{"formula": "Y2AlInN4", "sg": "I-4m2", "xc": "PET-MAD-S 1.6 (machine-learned potential)", "lowest zone-center optical phonon frequency (negative if imaginary) [cm^-1]": -302.1}
{"formula": "ordered Sc0.5Al0.5N", "sg": "R-3m", "case": "(11-20)-plane biaxial strain: +2%, cell clamped out of plane", "xc": "vdW-DF-cx", "lowest zone-center optical phonon frequency (negative if imaginary) [cm^-1]": 193.6}
{"formula": "Ga2NP", "sg": "P3m1", "case": "uniaxially strained by -1.2% along [0001]", "xc": "PET-MAD-S 1.6 (machine-learned potential)", "lowest zone-center optical phonon frequency (negative if imaginary) [cm^-1]": 100.8}
{"formula": "WZ InP", "xc": "PBE+D2", "lowest zone-center optical phonon frequency (negative if imaginary) [cm^-1]": 46.05}
{"formula": "SrCaZrMoO6", "sg": "Pmmm", "xc": "CHGNet 0.3.0 (machine-learned potential)", "lowest zone-center optical phonon frequency (negative if imaginary) [cm^-1]": -190.7}
{"formula": "ordered Si0.5Ge0.5", "sg": "P3m1", "case": "(0001)-plane biaxial strain: +3%, cell clamped out of plane", "xc": "DFT (PBEsol)", "lowest zone-center optical phonon frequency (negative if imaginary) [cm^-1]": 56.37}
{"formula": "Pb2Pd", "sg": "I4/mmm", "xc": "rev-vdW-DF2", "lowest zone-center optical phonon frequency (negative if imaginary) [cm^-1]": 45.78}
{"formula": "ScHg2Se3F", "sg": "P-6m2", "xc": "PET-OMat-S (machine-learned potential)", "lowest zone-center optical phonon frequency (negative if imaginary) [cm^-1]": -63.30}
{"formula": "GeS2", "sg": "Pa-3", "case": "at the lattice parameters of SnS2", "xc": "PET-MAD-S 1.6 (machine-learned potential)", "lowest zone-center optical phonon frequency (negative if imaginary) [cm^-1]": -87.13}
{"formula": "ZrNb2TiSi4", "sg": "Pmm2", "xc": "PET-OMat-S (machine-learned potential)", "lowest zone-center optical phonon frequency (negative if imaginary) [cm^-1]": -57.24}
{"formula": "α-NiS", "sg": "P63/mmc", "xc": "DFT (PBEsol)", "lowest zone-center optical phonon frequency (negative if imaginary) [cm^-1]": 94.15}
{"formula": "ordered InP0.5As0.5", "sg": "Pm", "xc": "r2SCAN meta-GGA", "lowest zone-center optical phonon frequency (negative if imaginary) [cm^-1]": 42.94}
{"formula": "Li2O", "sg": "Fm-3m", "case": "+2% biaxial strain in the (111) plane, other dimensions held", "xc": "PBE+D3(BJ)", "lowest zone-center optical phonon frequency (negative if imaginary) [cm^-1]": 434.4}
{"formula": "Ba2AlTaO6", "sg": "Fm-3m", "xc": "MACE-MPA-0+D3(BJ) (machine-learned potential)", "lowest zone-center optical phonon frequency (negative if imaginary) [cm^-1]": 137.0}
{"formula": "NaAgClBr", "sg": "R3m", "xc": "DFT (PBE)", "remark": "doubtful", "lowest zone-center optical phonon frequency (negative if imaginary) [cm^-1]": 56.72}
{"formula": "Ga4PAs3", "sg": "Amm2", "case": "-3% biaxial strain in the (001) plane", "xc": "DFT (PBEsol)", "lowest zone-center optical phonon frequency (negative if imaginary) [cm^-1]": 52.67}
{"formula": "Ba2HgMgO4", "sg": "P4/mmm", "xc": "PET-OMat-S (machine-learned potential)", "lowest zone-center optical phonon frequency (negative if imaginary) [cm^-1]": -25.19}
{"formula": "InAlN2", "sg": "Pmn21", "case": "at 3 GPa", "xc": "DFT (PBE)", "lowest zone-center optical phonon frequency (negative if imaginary) [cm^-1]": 99.06}
{"formula": "ordered AlSe0.25S0.75", "sg": "P3m1", "xc": "PBE+D3(BJ)", "lowest zone-center optical phonon frequency (negative if imaginary) [cm^-1]": 26.25, "average electronic part of the relative permittivity": 6.179, "isotropically averaged refractive index n(λ → ∞)": 2.486, "optical anisotropy Δn (n_e − n_o)": -0.340}
{"formula": "wurtzite CdS", "sg": "P6_3mc", "xc": "DFT (PBE)", "lowest zone-center optical phonon frequency (negative if imaginary) [cm^-1]": 43.29}
{"formula": "TaTe2", "case": "atomically thin sheet, biaxial in-plane strain ε = +1.5%", "xc": "DFT-LDA", "lowest zone-center optical phonon frequency (negative if imaginary) [cm^-1]": 96.69}
{"formula": "Na3As", "sg": "P63/mmc", "xc": "DFT-LDA", "lowest zone-center optical phonon frequency (negative if imaginary) [cm^-1]": 62.29}
{"formula": "MgInB2C2", "sg": "Pmm2", "xc": "PET-OMat-S (machine-learned potential)", "lowest zone-center optical phonon frequency (negative if imaginary) [cm^-1]": -86.89}
{"formula": "AuNiSe2", "sg": "Amm2", "xc": "SevenNet-0 (machine-learned potential)", "lowest zone-center optical phonon frequency (negative if imaginary) [cm^-1]": -78.58}